DFT results

diamond cubic Si in Fd-3m, substitutional S complexed with substitutional Se, charge +1, spin 1/2, about C3v symmetry, nucleus: Si with 4 Si at 2.35 to 2.37 Å, 5.9 Å from the atom with the most spin, mean of 6 alike
functional: DD-PBE0 on HSE06 geometries
remark: probably depends on the cell's size; sensitive to the k-mesh
net spin on the atom (in its Voronoi cell): 0.007 electrons

m-HfO2, Nb-on-Hf substitution, charge 0, spin 1/2, about C1 symmetry, nucleus: Hf with 7 O at 2.03 to 2.26 Å, 3.28 Å from the atom with the most spin
functional: DD-PBE0 on HSE06 geometries
net spin on the atom (in its Voronoi cell): 0.000 electrons